At the DFT (PBE) level, TaVS5 in C2/m shows a mean radius of the first coordination shell around the sulfur site of 2.276 angstrom.